DFT results

tetragonal Li2Mg2Rh2InGa (space group P-4m2) | DFT-r2SCAN | R at λ = 450 nm: 52 % | R at λ = 550 nm: 60 % | R at λ = 633 nm: 62 % | R at λ = 650 nm: 63 %